First-principles data

[r²SCAN+U] Mn₂MgF₆ (P4₂/mnm, #136): B/G = 2.77, longitudinal elastic wave velocity (vl) = 6.27 km/s, sound velocity vT (shear mode) = 3.10 km/s, average acoustic velocity = 3.48 km/s, Debye temperature TD = 448 K, κL,min = 1.3 W/m-K
[r2SCAN] ZrHfON₂ (I4mm, #107): B/G = 3.79, longitudinal elastic wave velocity (vl) = 6.08 km/s, sound velocity vT (shear mode) = 2.69 km/s, average acoustic velocity = 3.03 km/s, Debye temperature TD = 347 K, κL,min = 0.94 W/m-K
[r2SCAN] Sr3Mg2Ag4 (C2/m) (remark: metallic, and in good metals electrons carry most of the heat): B/G = 2.41, longitudinal elastic wave velocity (vl) = 3.42 km/s, sound velocity vT (shear mode) = 1.77 km/s, average acoustic velocity = 1.98 km/s, Debye temperature TD = 194 K, κL,min = 0.42 W/m-K
[r2SCAN] AlBeNa₄Si₄O₁₂Cl (I4̄, #82): B/G = 1.71, longitudinal elastic wave velocity (vl) = 6.84 km/s, sound velocity vT (shear mode) = 3.92 km/s, average acoustic velocity = 4.35 km/s, Debye temperature TD = 534 K, κL,min = 1.4 W/m-K
[r2SCAN] Y₅CaS₆ (C2/m, #12) (remark: metallic, and in good metals electrons carry most of the heat): B/G = 1.82, longitudinal elastic wave velocity (vl) = 6.05 km/s, sound velocity vT (shear mode) = 3.41 km/s, average acoustic velocity = 3.79 km/s, Debye temperature TD = 407 K, κL,min = 0.93 W/m-K
[r2SCAN] ScAu (Pm-3m) (remark: metallic, and in good metals electrons carry most of the heat): B/G = 2.79, longitudinal elastic wave velocity (vl) = 4.08 km/s, sound velocity vT (shear mode) = 2.01 km/s, average acoustic velocity = 2.26 km/s, Debye temperature TD = 250 K, κL,min = 0.62 W/m-K
[r²SCAN+rVV10] C₂H₈NCl (P2₁/m, #11): B/G = 1.89, longitudinal elastic wave velocity (vl) = 4.44 km/s, sound velocity vT (shear mode) = 2.48 km/s, average acoustic velocity = 2.76 km/s, Debye temperature TD = 401 K, κL,min = 1.2 W/m-K
[r2SCAN] vanadium pentoxide (Cc, #9): B/G = 1.32, longitudinal elastic wave velocity (vl) = 4.54 km/s, sound velocity vT (shear mode) = 2.79 km/s, average acoustic velocity = 3.08 km/s, Debye temperature TD = 385 K, κL,min = 1.0 W/m-K
[r2SCAN] Ca6Au5 (Immm) (remark: metallic, and in good metals electrons carry most of the heat): B/G = 2.57, longitudinal elastic wave velocity (vl) = 3.12 km/s, sound velocity vT (shear mode) = 1.58 km/s, average acoustic velocity = 1.77 km/s, Debye temperature TD = 179 K, κL,min = 0.40 W/m-K
[r2SCAN] NiCo₃V₁₂ (Pmmm, #47) (remark: metallic, and in good metals electrons carry most of the heat): B/G = 1.96, longitudinal elastic wave velocity (vl) = 7.29 km/s, sound velocity vT (shear mode) = 4.01 km/s, average acoustic velocity = 4.47 km/s, Debye temperature TD = 577 K, κL,min = 1.6 W/m-K
[r²SCAN+U] Li2MnO2 (P-3m1): B/G = 1.79, longitudinal elastic wave velocity (vl) = 7.42 km/s, sound velocity vT (shear mode) = 4.20 km/s, average acoustic velocity = 4.67 km/s, Debye temperature TD = 664 K, κL,min = 2.0 W/m-K
[r2SCAN] Al₉Ag₄Sr (I4/mcm, #140) (remark: metallic, and in good metals electrons carry most of the heat): B/G = 4.53, longitudinal elastic wave velocity (vl) = 4.56 km/s, sound velocity vT (shear mode) = 1.88 km/s, average acoustic velocity = 2.13 km/s, Debye temperature TD = 240 K, κL,min = 0.66 W/m-K